Simulation summary

| Crystal | Space group | System | Theory | Remark | Result |
|---|---|---|---|---|---|
| SnPtS2Te2 | Imm2 | - | optPBE-vdW | - | density of states within about 0.4 eV of the Fermi level 0.285 states/eV per atom |
| W5MoIr5Cu | Pm | rhenium-on-tungsten substitution (Re_W) (site 5 of 5), 1 out of 10 | r2SCAN+SOC | - | density of states within about 0.4 eV of the Fermi level 0.554 states/eV per atom |
| TiMoC2 | R-3m | Pb substituting for Mo, 1 in 7 | rMS-RPBEl | - | density of states within about 0.4 eV of the Fermi level 0.323 states/eV per atom |
| Zr5CdPb3 | P63/mcm | neutral cadmium vacancy defect (Vac_Cd), 36 atoms/cell | DFT-r2SCAN | - | density of states within about 0.4 eV of the Fermi level 0.737 states/eV per atom |
| Sr4RuFe3O12 | P4/mmm | - | DFT-PBEsol | doubtful | density of states within about 0.4 eV of the Fermi level 0.441 states/eV per atom; spin polarisation near the Fermi level 11.49 %; largest spin moment on one atom 3.283 μB |
| MoIr2 | I41/amd | - | DFT-PBEsol | - | density of states within about 0.4 eV of the Fermi level 0.734 states/eV per atom |
| PdCuP2O7 | C2 | fluorine-on-oxygen substitution (F_O) (site 3 of 4), 1 out of 21 | DFT-PBEsol | not the ground state; doubtful: the average over energy may be far from the value at the Fermi level itself, and can even change the other way | density of states within about 0.4 eV of the Fermi level 0.180 states/eV per atom; spin polarisation near the Fermi level -69.75 % |
| Hf3FeCo2 | P-3m1 | - | DFT-r2SCAN | - | density of states within about 0.4 eV of the Fermi level 0.442 states/eV per atom; spin polarisation near the Fermi level 50.90 %; largest spin moment on one atom 1.342 μB |
| AuCu4 | C2/m | - | EV93 | - | density of states within about 0.4 eV of the Fermi level 0.287 states/eV per atom |
| CaPdAgZn | R3m | copper-on-palladium substitution (Cu_Pd), 1 out of 8 | DFT-HSE06 | - | density of states within about 0.4 eV of the Fermi level 0.345 states/eV per atom |
| delta′-dititanium nitride | - | tantalum-on-titanium substitution (Ta_Ti), 1 out of 20 | DFT-r2SCAN | - | density of states within about 0.4 eV of the Fermi level 0.465 states/eV per atom |
| L21 CeCu2In | - | gold-on-copper substitution (Au_Cu), 1 out of 16 | DFT-r2SCAN | - | density of states within about 0.4 eV of the Fermi level 0.935 states/eV per atom |